Relaxed structures from a DFT study of Sr on Zn's site in Zn4SeS3 (P-43m)

They can include metastable forms and reference structures, such as a clean host or a free molecule. Learned potentials proposed many of the starting structures, and made any amorphous part.

A periodic cell (S18Se6SrZn23, charge -1, net moment 1 μB), relaxed in DD-RSH-CAM with forces of up to 0.18 eV/Å left:
48
Lattice="-5.4591 -5.4591 5.4591 -5.4591 5.4591 5.4591 -5.4591 0 -10.9182" pbc="T T T"
Zn -6.925 1.365 -6.815
S -7.949 -2.494 -5.761
Se -10.911 0 -5.46
Se -5.43 0.005 -5.471
S -8.239 2.72 -5.465
Zn -9.507 1.405 -4.053
Zn -6.842 -1.415 -4.004
Sr -9.352 -3.975 -3.91
S -10.905 2.714 -2.768
S -8.173 0.042 -2.73
S -2.707 -0.022 -2.746
S -5.374 2.657 -2.713
S -11.228 -2.499 -2.54
Zn -7.028 -3.897 -1.54
Zn -12.252 1.346 -1.464
Zn -9.436 -1.465 -1.431
Zn -4.002 -1.397 -1.384
Zn -6.86 1.432 -1.404
Zn -9.535 3.911 -1.306
Se -10.895 -0.025 0.01
Se -5.464 -0.02 -0.021
S -8.179 -2.684 0.127
S -8.17 2.646 0.09
Zn -4.074 1.415 1.327
Zn -9.477 -4.103 1.399
Zn -12.226 -1.548 1.363
Zn -9.524 1.35 1.45
Zn -6.832 4.076 1.362
Zn -6.85 -1.354 1.462
S -2.731 0.057 2.647
S -5.461 -2.707 2.749
S -5.462 2.702 2.685
S -10.827 2.758 2.738
S -8.185 0.007 2.791
S -13.409 -0.411 2.96
Zn -6.889 -4.045 4.031
Zn -4.056 -1.315 3.972
Zn -4.08 4.03 4.017
Zn -9.58 -1.355 4.078
Zn -6.848 1.423 4.074
Se -5.58 5.349 5.346
S -8.212 -2.7 5.423
Se -10.996 0.087 5.405
S -8.206 2.695 5.486
Zn -6.971 -1.314 6.829
Zn -9.6 1.4 6.84
Zn -6.883 4.029 6.863
S -8.269 0.052 8.187

A periodic cell (S18Se6SrZn23, charge -2), relaxed in DD-RSH-CAM with forces of up to 0.17 eV/Å left:
48
Lattice="-5.4591 -5.4591 5.4591 -5.4591 5.4591 5.4591 -5.4591 0 -10.9182" pbc="T T T"
Zn -6.889 1.341 -6.75
S -7.959 -2.551 -5.78
S -8.218 2.777 -5.474
Se -10.898 0.015 -5.443
Se -5.565 -0.094 -5.35
Sr -9.47 -4.096 -4.064
Zn -4.113 1.314 -4.08
Zn -9.515 1.495 -4.067
Zn -7.197 -1.748 -3.678
S -2.741 -0.014 -2.749
S -8.17 0.229 -2.727
S -10.905 2.767 -2.745
S -11.22 -2.569 -2.564
Zn -7.234 -3.669 -1.77
Zn -9.125 -1.761 -1.778
Zn -3.982 -1.42 -1.381
Zn -12.186 1.315 -1.439
Zn -6.834 1.51 -1.383
Zn -9.555 4 -1.246
Se -10.793 -0.113 -0.096
Se -5.468 -0.033 -0.038
S -8.163 2.686 0.099
S -8.194 -2.734 0.211
Zn -4.071 1.399 1.309
Zn -12.185 -1.455 1.359
Zn -1.464 -1.445 1.442
Zn -9.508 1.282 1.377
Zn -6.823 4.112 1.366
Zn -6.846 -1.376 1.454
S -2.74 0.069 2.666
S -10.705 2.697 2.73
S -5.455 2.693 2.658
S -10.823 -2.747 2.755
S -5.45 -2.704 2.762
S -8.144 0.003 2.791
S -13.439 -0.346 2.949
Zn -6.937 -4.014 3.992
Zn -4.043 -1.321 3.993
Zn -4.059 4.017 3.977
Zn -9.583 -1.302 4.099
Zn -6.842 1.434 4.075
Se -5.705 5.251 5.233
S -8.217 -2.681 5.427
Se -11.04 0.111 5.379
S -8.212 2.668 5.513
Zn -6.949 -1.328 6.849
Zn -9.635 1.359 6.83
S -8.255 0.055 8.177

A periodic cell (S18Se6SrZn23, charge +1, net moment 1 μB), relaxed in DD-RSH-CAM with forces of up to 0.20 eV/Å left:
48
Lattice="-5.4591 -5.4591 5.4591 -5.4591 5.4591 5.4591 -5.4591 0 -10.9182" pbc="T T T"
Zn -6.957 1.454 -6.86
S -8.096 -2.539 -5.678
Se -5.407 0.062 -5.578
S -8.225 2.779 -5.413
Zn -6.844 -1.282 -4.178
Zn -9.535 1.387 -4.087
Sr -9.236 -4.164 -3.767
S -5.481 -2.632 -2.779
S -8.209 -0.007 -2.759
S -2.693 -0.024 -2.774
S -10.876 2.763 -2.779
S -5.368 2.574 -2.745
S -11.129 -2.525 -2.621
Zn -12.342 1.453 -1.522
Zn -4.042 -1.353 -1.423
Zn -9.626 -1.272 -1.383
Zn -6.861 1.343 -1.413
Zn -6.733 -3.792 -1.271
Zn -9.51 3.888 -1.261
S -8.245 -2.635 -0.019
Se -5.456 -0.017 -0.009
Se -11.045 0.076 0.035
S -8.193 2.566 0.086
Zn -9.442 -4.126 1.335
Zn -12.171 -1.555 1.408
Zn -1.436 -1.402 1.365
Zn -6.897 -1.334 1.397
Zn -4.059 1.404 1.352
Zn -6.896 3.952 1.433
Zn -9.591 1.347 1.47
S -5.528 -2.711 2.682
S -2.734 0.039 2.674
S -5.444 2.692 2.713
S -8.23 -0.003 2.76
S -13.082 -0.368 3.296
Zn -6.87 -4.061 4.038
Zn -9.498 -1.485 4.001
Zn -4.114 -1.328 3.952
Zn -4.094 4.061 4.035
Zn -6.867 1.406 4.052
S -8.193 -2.733 5.432
Se -10.981 -0.105 5.401
Se -5.478 0.012 5.429
S -8.235 2.717 5.421
Se -5.532 5.412 5.389
Zn -6.941 -1.326 6.803
Zn -9.561 1.482 6.851
S -8.284 0.041 8.134

A periodic cell (S18Se6SrZn23, charge +3, net moment 1 μB), relaxed in DD-RSH-CAM:
48
Lattice="-5.4591 -5.4591 5.4591 -5.4591 5.4591 5.4591 -5.4591 0 -10.9182" pbc="T T T"
Zn -6.962 -1.449 -9.352
Zn -7.152 1.111 -6.772
Se -5.288 0.108 -5.657
S -8.048 -2.711 -5.556
S -8.226 2.686 -5.465
Se -11.143 -4.766 -4.734
Zn -6.589 -1.331 -4.316
Zn -9.57 1.344 -4.061
S -11.645 -3.273 -3.274
Sr -8.918 -2.91 -2.931
S -5.493 -2.724 -2.752
S -8.06 -0.015 -2.848
S -10.863 2.747 -2.78
S -2.721 -0.057 -2.721
S -13.642 0.012 -2.704
Zn -12.216 1.418 -1.457
Zn -6.764 1.482 -1.472
Zn -9.387 4.013 -1.485
Zn -4.081 -1.421 -1.391
Zn -8.743 -0.711 -0.747
Se -10.877 -0.036 -0.07
S -8.043 -2.793 -0.035
Se -5.548 -0.052 -0.046
S -8.177 2.668 -0.027
Zn -12.267 -1.455 1.312
Zn -9.437 -4.071 1.386
Zn -9.555 1.424 1.414
Zn -4.221 1.361 1.377
Zn -6.893 4.021 1.371
Zn -6.775 -1.447 1.499
S -10.879 -2.756 2.605
S -13.52 -0.093 2.676
S -2.994 -0.123 2.722
S -8.184 0 2.687
S -5.469 -2.846 2.767
S -5.528 2.722 2.761
Zn -3.848 3.81 3.807
Zn -9.59 -1.375 3.91
Zn -7.011 -3.986 3.998
Zn -4.135 -1.551 4.131
Zn -12.094 1.186 4.078
Zn -6.881 1.354 4.09
S -8.431 -2.776 5.343
Se -10.813 -0.095 5.543
Se -5.488 -0.072 5.477
S -8.146 2.766 5.463
Zn -7.184 -1.298 6.588
Zn -9.482 1.429 6.842

A periodic cell (S18Se6SrZn23, charge +1, net moment 1 μB), relaxed in DD-RSH-CAM with forces of up to 0.19 eV/Å left:
48
Lattice="-5.4591 -5.4591 5.4591 -5.4591 5.4591 5.4591 -5.4591 0 -10.9182" pbc="T T T"
S -8.127 0.059 -8.237
Zn -6.988 1.409 -6.73
S -8.029 -2.575 -5.624
Se -5.357 0.063 -5.574
S -8.3 2.713 -5.384
Zn -6.717 -1.347 -4.166
Zn -9.575 1.336 -4.034
Sr -9.656 -3.778 -3.772
S -8.089 0.001 -2.794
S -2.717 -0.039 -2.772
S -10.909 2.715 -2.758
S -11.254 -2.165 -2.181
Zn -12.344 1.415 -1.497
Zn -4.025 -1.447 -1.444
Zn -6.77 1.385 -1.425
Zn -9.475 3.957 -1.404
Zn -9.232 -1.265 -1.282
Se -10.998 -0.064 -0.059
S -8.075 -2.768 -0.024
Se -5.405 -0.037 -0.043
S -8.165 2.631 -0.012
Zn -9.444 -4.079 1.361
Zn -12.293 -1.547 1.414
Zn -6.794 -1.391 1.393
Zn -9.445 1.363 1.426
Zn -4.047 1.392 1.354
Zn -6.852 3.998 1.394
S -10.821 -2.784 2.704
S -8.164 -0.051 2.72
S -10.912 2.683 2.658
S -5.455 2.66 2.705
S -5.466 -2.709 2.754
S -13.47 -0.19 2.833
Zn -6.866 -4.094 4.028
Zn -4.014 -1.345 3.97
Zn -4.107 4.021 4.046
Zn -9.483 -1.434 4.067
Zn -12.196 1.31 4.068
Zn -6.845 1.365 4.064
S -8.205 2.678 5.439
Se -5.524 5.387 5.398
S -8.139 -2.735 5.476
Se -10.872 -0.075 5.492
Se -5.46 -0.068 5.454
Zn -9.587 1.442 6.845
Zn -6.875 4.016 6.819
Zn -7.01 -1.249 6.87
S -8.323 0.066 8.21
